Calculations on InAlB2Sb4 (P-4m2) (SL with (m, n) = (2, 2)) with r²SCAN+D4 yield a density of states within about 0.4 eV of the Fermi energy of 0.093 states/eV per atom. With DFT (PBEsol), we obtain for Hf2SiGeO8 (Cmmm) (SL with (m, n) = (2, 2)) an electron effective mass of 0.42 m_0. Calculations on Co2FeMn (Immm) with DFT (PBEsol) yield a density of states within about 0.4 eV of the Fermi energy of 1.112 states/eV per atom, a spin polarisation of the electronic states near the Fermi level of -9.55 % and a maximum local spin moment of 2.659 μ_B. With r²SCAN+D3(BJ), we obtain for a two-dimensional crystal of ZnSnTe2 a calculated direct band gap of 1.439 eV.